1. Zr<sub>4</sub>SiN<sub>2</sub> in Cmcm: r²SCAN square root of the a-axis mean-square displacement of N at 298 K 0.069 angstrom, root-mean-square displacement of nitrogen atoms along b at 298 K 0.068 angstrom, root-mean-square displacement of nitrogen along the c axis at 298 K 0.066 angstrom
2. SnMgCu<sub>2</sub>Te<sub>4</sub> in I-42m: r²SCAN+rVV10 root-mean-square displacement of tellurium along the c axis at 298 K 0.112 angstrom, rms vibrational amplitude of tellurium in a direction perpendicular to c at 298 K 0.118 angstrom
3. La<sub>2</sub>OSe<sub>2</sub> in P2<sub>1</sub>/c: r²SCAN square root of the a-axis mean-square displacement of Se at 298 K 0.095 angstrom, root-mean-square displacement of selenium atoms along b at 298 K 0.097 angstrom, root-mean-square displacement of selenium along the c axis at 298 K 0.095 angstrom
4. K<sub>2</sub>B<sub>2</sub>S<sub>7</sub> in C2/c: r²SCAN square root of the a-axis mean-square displacement of K at 298 K 0.182 angstrom, root-mean-square displacement of potassium atoms along b at 298 K 0.167 angstrom, root-mean-square displacement of potassium along the c axis at 298 K 0.166 angstrom, square root of the a-axis mean-square displacement of B at 298 K 0.134 angstrom, root-mean-square displacement of boron atoms along b at 298 K 0.133 angstrom, root-mean-square displacement of boron along the c axis at 298 K 0.137 angstrom
5. Sb4Se3S3 in Pmc21: r²SCAN+rVV10 square root of the a-axis mean-square displacement of S at 298 K 0.112 angstrom, root-mean-square displacement of sulfur atoms along b at 298 K 0.115 angstrom, root-mean-square displacement of sulfur along the c axis at 298 K 0.127 angstrom
6. CsMnGa<sub>2</sub>(PO<sub>4</sub>)<sub>3</sub>·2H<sub>2</sub>O in C2/c: r²SCAN+U square root of the a-axis mean-square displacement of P at 298 K 0.073 angstrom, root-mean-square displacement of phosphorus atoms along b at 298 K 0.077 angstrom, root-mean-square displacement of phosphorus along the c axis at 298 K 0.072 angstrom, square root of the a-axis mean-square displacement of O at 298 K 0.107 angstrom, root-mean-square displacement of oxygen atoms along b at 298 K 0.103 angstrom, root-mean-square displacement of oxygen along the c axis at 298 K 0.107 angstrom
7. RuMg<sub>2</sub>H<sub>4</sub> in Cmcm: r²SCAN square root of the a-axis mean-square displacement of H at 298 K 0.156 angstrom, root-mean-square displacement of hydrogen atoms along b at 298 K 0.152 angstrom, root-mean-square displacement of hydrogen along the c axis at 298 K 0.187 angstrom
8. YAsP<sub>4</sub> in P2<sub>1</sub>/m: r²SCAN square root of the a-axis mean-square displacement of P at 298 K 0.086 angstrom, root-mean-square displacement of phosphorus atoms along b at 298 K 0.083 angstrom, root-mean-square displacement of phosphorus along the c axis at 298 K 0.081 angstrom